First-principles data

Compound; Symmetry; Case; Method; Remark; Formation energy [eV]
tetragonal La₂MnNZn; P4/mmm; neutral antisite zinc on the lanthanum sublattice (Zn_La), relative to the pure elements, supercell of 30 atoms; DFT (PBEsol); -; 2.4
RbLuO2; P63/mmc; neutral O vacancy, 32-atom cell, from the pure elements; MACE-MPA-0 (machine-learned potential); -; 6.5
tetragonal Ba₂Cu₄Ge₃Sn; P-4m2; neutral antisite copper on the germanium sublattice (Cu_Ge) (4-fold site), relative to the pure elements, supercell of 30 atoms; r2SCAN+SOC; doubtful: it includes the strain energy of another functional's geometry; 0.6
trigonal AlCoFe; P3m1; neutral antisite iron on the cobalt sublattice (Fe_Co) (8-fold site), relative to the pure elements, supercell of 36 atoms; hybrid DFT (HSE06); doubtful: it includes the strain energy of another functional's geometry; -0.5
Ga6AlAsSb6; R3m; neutral Sb-on-Ga antisite (site 2 of 6), 42-atom cell, from the pure elements; MACE-MPA-0 (machine-learned potential); -; 1.1
orthorhombic Mo₄N₅Ta; Amm2; neutral nitrogen self-interstitial (Nᵢ), relative to the pure elements, supercell of 50 atoms; hybrid DFT (HSE06); doubtful: it includes the strain energy of another functional's geometry; 4.0
CaY3Zr2N6; C2/m; neutral N vacancy (next to 2 Ca, 3 Y and 1 Zr), 36-atom cell, from the pure elements; DFT-LDA; doubtful: it includes the strain energy of another functional's geometry; 4.3
Sr2HgPBi; P21/m; neutral P-on-Hg antisite, 30-atom cell, from the pure elements; AM05; doubtful: it includes the strain energy of another functional's geometry; 0.8
Ga5N2PAs2; Cm; neutral As vacancy (site 2 of 2), 30-atom cell, from the pure elements; SOGGA; doubtful: it includes the strain energy of another functional's geometry; 1.4
trigonal BiCl₆CsPb; P312; neutral cesium self-interstitial (Csᵢ), relative to the pure elements, supercell of 27 atoms; DFT (r2SCAN); -; -1.0
Sr3Ca4; I4/mmm; neutral Ca vacancy (next to 8 Ca and 6 Sr), 35-atom cell, Ca-rich; DFT (PBEsol); -; 0.8
Pt₂SSe₃; -; neutral vacant selenium site (Va_Se) (site 2 of 6) in a sheet, relative to the pure elements, supercell of 36 atoms; hybrid DFT (HSE06); -; 2.0